Crystal & Space group & Case & Theory & Frequency of the lowest Γ-point optical mode (negative values denote imaginary frequencies) [cm⁻¹] \\
\hline
hexagonal TaCr$_{2}$ & P6$_{3}$/mmc & under 20 GPa pressure & SevenNet-l3i5 (machine-learned potential) & 83.84 \\